{"formula": "bare, unpassivated (100) TiN", "case": "surface Ti atom (bonded to 5 N, and to B of the adsorbate; 0.1 Å below the adsorbate-free surface's top heavy atom) beside the adsorbed product of the step BCl3 → BCl2* + Cl*, 0.86 nm⁻² coverage", "xc": "RPBE ΔSCF on r2SCAN+rVV10 geometries", "remark": "its lab check passed, but had no case like this; its calibration, in a metal, may not carry over; the product may have lower forms", "core-level Ti 2p3/2 binding energy (from the Fermi level, calibrated to one measured line) [eV]": 454.66}
{"formula": "hydroxyl-covered anatase TiO₂(001) with a terminal OH density of 4.7 × 10¹⁴ cm⁻²", "case": "Ti atom (in C2H8NOTi; bonded to O and N, and to 2 O of the surface) of the adsorbed product of the step (O)2Ti(NMe2)2* + H2O → (O)2Ti(NMe2)(OH)* + HNMe2 (earlier: Ti(NMe2)4 binds at O-H and loses NMe2 as HNMe2, then the grafted group loses NMe2 as HNMe2 to another O-H), 0.78 nm⁻² coverage", "xc": "HSE06 ΔSCF on r2SCAN+rVV10 geometries", "remark": "its lab check passed, but had no case like this; the real surface's full reconstruction is left out; one NMe2 had taken a further hydrogen beforehand, which the equation doesn't show; its calibration, in a metal, may not carry over; the product may have lower forms; less sure, as electrons probably drifted into a level that the hole pulls down; less sure for a transition metal in a compound", "core-level Ti 2p3/2 binding energy (from the vacuum level of the adsorbate-free surface, calibrated to one measured line) [eV]": 463.46}